Calculated properties

Task: estimate the r²SCAN+rVV10 result for hexagonal GaInO₃ (P6₃/mmc).
Answer: mass per unit volume 6.76 g/cc, energy above the convex hull of competing phases -5 meV per atom and cohesive energy (E_coh) 4.88 eV per atom

Task: estimate the PBE result for Au₃Y₂BaGe₃ (P3m1).
Answer: mass per unit volume 8.77 g/cc, energy above the convex hull of competing phases -12 meV per atom, cohesive energy (E_coh) 4.20 eV per atom and electronic DOS g(EF) 0.29 per eV per atom

Q: What does r²SCAN+rVV10 give for InO(NO3) (Pcca)?
A: The mass per unit volume is 4.95 g/cc, the energy above the convex hull of competing phases is 61 meV per atom and the cohesive energy (E_coh) is 4.02 eV per atom.

Q: What does r2SCAN give for MoLiNaO₄ (Cmcm)?
A: The mass per unit volume is 3.37 g/cc and the cohesive energy (E_coh) is 5.05 eV per atom.

Task: estimate the r²SCAN+rVV10 result for pyrochlore In₂Ge₂O₇.
Answer: mass per unit volume 7.05 g/cc, energy above the convex hull of competing phases -15 meV per atom and cohesive energy (E_coh) 4.95 eV per atom

Task: estimate the r²SCAN+rVV10 result for ZrNa₂O₃ (C2/m).
Answer: mass per unit volume 4.18 g/cc, energy above the convex hull of competing phases -173 meV per atom and cohesive energy (E_coh) 5.65 eV per atom
As measured, ZrNa2O3 (C2/c) has a density of 4 g/cm³.

Q: What does PBEsol give for Al₂ZnTe₄ (Pmn2₁)?
A: The mass per unit volume is 5.00 g/cc.
When Al2ZnTe4 (defect chalcopyrite or defect stannite) is measured, the density is 4.91 g/cm³ (298 K).

Q: What does r2SCAN give for GeSi7C8 (Pm)?
A: The mass per unit volume is 3.60 g/cc and the cohesive energy (E_coh) is 6.30 eV per atom.

Task: estimate the r²SCAN+D4 result for ZnAsO₂Cl (P4mm).
Answer: mass per unit volume 4.44 g/cc and energy above the convex hull of competing phases 178 meV per atom

Q: What does r2SCAN give for Th₂BaN₃ (P3̄m1)?
A: The mass per unit volume is 9.32 g/cc, the energy above the convex hull of competing phases is 5 meV per atom, the cohesive energy (E_coh) is 6.26 eV per atom and the electronic DOS g(EF) is 0.26 per eV per atom.

Task: estimate the r2SCAN result for In₃RhK (Pm3̄m).
Answer: mass per unit volume 5.81 g/cc, energy above the convex hull of competing phases 43 meV per atom, cohesive energy (E_coh) 3.03 eV per atom and electronic DOS g(EF) 0.53 per eV per atom

Task: estimate the r²SCAN+rVV10 result for PaLiO₃ (I4₁/amd).
Answer: mass per unit volume 8.45 g/cc, energy above the convex hull of competing phases -34 meV per atom and cohesive energy (E_coh) 6.85 eV per atom